Calculations on [Ru(C3H4N2)(H2O)5]³⁺(aq) ⇌ [Ru(C3H4N2)(OH)(H2O)4]²⁺(aq) + H⁺(aq) (ligand, in any protonation state: pyrazole) with ωB97M-V/SMD//B3LYP-D4 with 12 explicit outer waters (remark: this method missed its lab check; the method's mean absolute error on like measurements is 1.6 log units) yield a pKa at 25 °C of 1.8 and a standard Gibbs energy of reaction at 25 °C of 10.1 kJ/mol.

Calculations on the aqueous-phase conversion of [GeCl3(OH)2]⁻ to [GeCl3(OH)3]²⁻ that consumes H2O and liberates H⁺ with r2SCAN-D4/SMD//B3LYP-D4 with no outer waters and a literature proton hydration energy (remark: the same calculation in ωB97M-V/SMD missed its lab check; the method's mean absolute error on like measurements is 4.0 log units) yield a pKa at 25 °C of 12.1.

Calculations on the reaction [MoO3(C2H3O2)(H2O)]⁻(aq) ⇌ [MoO3(C2H3O2)(OH)]²⁻(aq) + H⁺(aq) (ligand, in any protonation state: acetate) with ωB97M-V/SMD//B3LYP-D4 with 12 explicit outer waters (remark: this method missed its lab check; the method's mean absolute error on like measurements is 1.6 log units; a species often fell apart among outer waters) yield a pKa at 25 °C of 6.1 and a standard Gibbs energy of reaction at 25 °C of 34.8 kJ/mol.

Calculations on the aqueous acid–base equilibrium [Cu(C4H4O6)(H2O)3] ⇌ H⁺ + [Cu(C4H3O6)(H2O)3]⁻ (ligand, in any protonation state: L-tartrate) with r2SCAN-D4/SMD//B3LYP-D4 with 12 explicit outer waters (remark: the same calculation in ωB97M-V/SMD missed its lab check; the method's mean absolute error on like measurements is 2.6 log units) yield a pKa at 25 °C of 4.9.

With r2SCAN-D4/SMD//B3LYP-D4 with no outer waters and a literature proton hydration energy, we obtain for the deprotonation of [Ru(C4H5O6)(H2O)4]²⁺ in water to give [Ru(C4H4O6)(H2O)4]⁺ and H⁺ (ligand, in any protonation state: L-tartrate) (remark: the same calculation in ωB97M-V/SMD missed its lab check; the method's mean absolute error on like measurements is 4.0 log units) a pKa at 25 °C of -5.9.

With ωB97M-V/SMD//B3LYP-D4 with 12 explicit outer waters, we obtain for the reaction [TeOF2(OH)3]⁻(aq) ⇌ [TeO2F2(OH)2]²⁻(aq) + H⁺(aq) (remark: this method missed its lab check; the method's mean absolute error on like measurements is 1.6 log units) a pKa at 25 °C of 5.1 and a standard Gibbs energy of reaction at 25 °C of 29.1 kJ/mol.

Calculations on the aqueous acid–base equilibrium C6H16NO3⁺ ⇌ H⁺ + C6H15NO3 (ligand, in any protonation state: triethanolamine) with r2SCAN-D4/SMD//B3LYP-D4 with no outer waters and a literature proton hydration energy (remark: the same calculation in ωB97M-V/SMD missed its lab check; the method's mean absolute error on like measurements is 3.4 log units) yield a pKa at 25 °C of 10.1.

Calculations on the aqueous equilibrium [HfCl2(OH)2(H2O)2] ⇌ [HfCl2(OH)3(H2O)]⁻ + H⁺ with ωB97M-V/SMD//B3LYP-D4 with no outer waters and a literature proton hydration energy (remark: this method missed its lab check; the method's mean absolute error on like measurements is 4.1 log units) yield a pKa at 25 °C of 2.1 and a standard Gibbs energy of reaction at 25 °C of 11.8 kJ/mol.

With PBE0-D3(BJ)/SMD//B3LYP-D4 with 12 explicit outer waters, we obtain for the aqueous equilibrium [Bi(C3H4N2)(H2O)7]³⁺ ⇌ [Bi(C3H4N2)(OH)(H2O)5]²⁺ + H2O + H⁺ (ligand, in any protonation state: imidazole) (remark: the same calculation in ωB97M-V/SMD missed its lab check; the method's mean absolute error on like measurements is 2.2 log units) a pKa at 25 °C of -0.9.

With PBE0-D3(BJ)/SMD//B3LYP-D4 with no outer waters and a literature proton hydration energy, we obtain for the aqueous-phase conversion of [Ce(C3H2O4)(H2O)8]⁺ to [Ce(C3H2O4)(OH)(H2O)6] with release of H2O and H⁺ (ligand, in any protonation state: malonate) (remark: the same calculation in ωB97M-V/SMD missed its lab check; the method's mean absolute error on like measurements is 4.1 log units) a pKa at 25 °C of 11.4.

Calculations on the aqueous equilibrium [Zn(C6H5O2)(H2O)4]⁺ ⇌ [Zn(C6H4O2)(H2O)4] + H⁺ (ligand, in any protonation state: catecholate) with ωB97M-V/C-PCM//B3LYP-D4 with no outer waters and a literature proton hydration energy (remark: the same calculation in ωB97M-V/SMD missed its lab check) yield a pKa at 25 °C of 6.6.

Calculations on the reaction [WOF4(OH)]⁻(aq) ⇌ [WO2F4]²⁻(aq) + H⁺(aq) with PBE0-D3(BJ)/SMD//B3LYP-D4 with 12 explicit outer waters (remark: the same calculation in ωB97M-V/SMD missed its lab check; the method's mean absolute error on like measurements is 2.2 log units) yield a pKa at 25 °C of -1.8.